DFT results

compound & space group & functional & electronic permittivity by r2SCAN \\
\hline
dehydroxylated pyrophyllite (Al2Si4O11) & P-1 & r2SCAN & 2.37 \\
CuAsO4 & C2/c & r2SCAN & 5.04 \\
rhombohedral SnInTe & R3̄m & r2SCAN & 11.92 \\
cubic CuLi₂Sb & F4̄3m & r2SCAN & 14.66 \\
cubic Cu₃Nd₃Sb₄ & I4̄3d & r2SCAN & 23.41 \\
orthorhombic barium indate & - & r2SCAN & 4.16 \\
trigonal barium tetragermanate & P321 & r2SCAN & 3.24 \\
rhombohedral ordered Mg₀.₅Hg₀.₅Te & R3m & r2SCAN & 8.44 \\
tetragonal HgAg₂SiS₄ & I4̄2m & r2SCAN & 6.87 \\
CuCd2GaTe4 & I-4 & r2SCAN & 9.42 \\
hexagonal GaLuO₃ & P6₃cm & r2SCAN & 3.96 \\
orthorhombic Ta₂CaN₄ & Cmcm & r2SCAN & 10.32 \\
tetragonal ordered Mg₀.₂₅Cd₀.₂₅Zn₀.₅S & I4̄ & r2SCAN & 4.97 \\
Hf3N4 & Fd-3m & r2SCAN & 8.00 \\
tetragonal holmium orthovanadate & I4₁/a & r2SCAN & 4.66 \\
pseudobrookite TiSc₂O₅ & - & r2SCAN & 4.44 \\